Fe6 Ga1 Tl1 (No. 123), -1.5% biaxial strain in the (001) plane by DFT-PBEsol -> magnetic moment 1.7 μB/atom
Co3 Ge3 Pd2 (No. 156), on the lattice of Co3Pd2Ni3 by DFT (r2SCAN) -> magnetic moment 0.5 μB/atom